Calculated properties

Formula & Space group & Theory & Remark & Energy of mixing ΔE$_{mix}$ (reference states: Fr$_3$RbAg$_4$ and Fr$_3$RbCu$_4$, both in space group Pmmm) [meV atom⁻¹] \\
\hline
intermetallic Fr$_3$RbCuAg$_3$ & Fmmm & r2SCAN meta-GGA & - & 1.905 \\
Fr6Rb2Cu5Ag3 & Fmmm & BEEF-vdW & doubtful: it includes the strain energy of another functional's geometry & 1.425 \\